Computed values

| compound | space group | case | functional | remark | result |
|---|---|---|---|---|---|
| V2WO6 | P42/mnm | - | DFT-PBE | - | magnetic moment 0.00 μ_B/atom |
| ordered W0.5Mo0.5F3 | P4/mmm | - | r2SCANh | - | formation enthalpy -2.47 eV per atom |
| Co2O5Rb3 | Cm | - | r2SCAN+U | - | formation enthalpy -1.35 eV per atom |
| BaHo2PdO5 | P4/mbm | - | DFT-PBE | - | ρ_calc 8.63 g/cm^3; decomposition energy (negative if stable) 19 meV atom⁻¹ |
| As2CoO6Ti | I-42d | - | DFT-HSE06 | - | theoretical minimum direct band gap 3.78 eV; ρ_calc 4.01 g/cm^3 |
| Au2Gd | Fddd | - | DFT-r2SCAN | - | volume per atom 21.9 Å³/atom |
| iron phosphate-II | - | - | a study of an altermagnet's splitting in HSE06 (with r2SCAN+rVV10's k-mesh correction) | from a coarse k-mesh | mean altermagnetic spin-splitting energy calculated with the HSE06 hybrid functional 0.035 eV |
| Ba2Na2OTe2 | P4/nmm | - | DFT-HSE06 | - | theoretical minimum direct band gap 2.75 eV |
| AsCsIr2Sb | I4mm | - | DFT-r2SCAN | - | formation enthalpy -0.49 eV per atom |
| Cu5Li2Ni | F222 | - | DFT-r2SCAN | - | formation enthalpy 0.01 eV per atom |
| B6V2Zr | P6/mmm | - | DFT-r2SCAN | - | formation enthalpy -0.83 eV per atom |
| F6LiV2 | R3 | - | r2SCAN+U | - | ρ_calc 3.53 g/cm^3; decomposition energy (negative if stable) 39 meV atom⁻¹ |
| Nd2NiO4 | I4/mmm | - | r2SCAN+U | - | formation enthalpy -2.95 eV per atom |
| AgLiMnS2 | Fdd2 | - | DFT-r2SCAN | - | maximum local magnetic moment 4.10 μ_B; net magnetization 0.00 T; energy by which FM order is favored over the best competing order -115 meV per magnetic atom |
| FeCr2O6 | P42/mnm | - | r2SCAN+U | - | maximum local magnetic moment 3.92 μ_B; net magnetization 0.27 T; magnitude of the spin polarisation of the Fermi-level density of states 100 %; energy by which FM order is favored over the best competing order -13.4 meV per magnetic atom |
| FeZrO3 | R-3 | - | r2SCAN+rVV10 | - | formation enthalpy -2.69 eV per atom |
| B2O2S | R3 | - | DFT-PBE | - | magnetic moment 0.00 μ_B/atom |
| Al5Mn3Ni8 | Pm-3m | - | DFT-r2SCAN | - | formation enthalpy -0.53 eV per atom |
| CGaTi2 MAX phase | - | compare: mixture | PBE against the same mixture | - | formation energy from competing phases (GGA-PBE) -40 meV atom⁻¹ |
| Cl2O2TlY | Pmmn | - | DFT-r2SCAN | - | ρ_calc 5.43 g/cm^3; decomposition energy (negative if stable) 36 meV atom⁻¹; cohesive energy (E_coh) 4.52 eV per atom |
| lithium nickel vanadate | Imma | - | r2SCAN+U | - | theoretical minimum direct band gap 2.94 eV |
| Co2MnZn2 | P41212 | transition: Curie | PBE force theorem, Monte Carlo | - | Curie temperature T_C from force-theorem exchange parameters 624 K |
| CoMnO2 | R-3m | - | r2SCAN+U | - | ρ_calc 5.89 g/cm^3; decomposition energy (negative if stable) 12 meV atom⁻¹ |
| lanthanum oxytelluride | P-3m1 | - | DFT-r2SCAN | - | theoretical minimum direct band gap 1.63 eV |